| Crystal | Theory | Onset energy of strong light absorption (abs. coeff. 10/μm) [eV] | Optical reflectivity at a wavelength of 589 nm [%] | Real refractive index (589 nm) | Extinction coefficient κ (λ = 589 nm) | Real refractive index (193 nm) | Extinction coefficient κ (λ = 193 nm) | observed |
|---|---|---|---|---|---|---|---|---|
| T-phase bismuth ferrite | r2SCAN0 | 5.424 | 14.80 | 2.250 | 0.000 | 2.677 | 0.793 | BiFeO3 (R3c): refractive index = 2.91 (at 1550 nm, 298 K, polycrystalline film, graded-index model, spectroscopic ellipsometry) |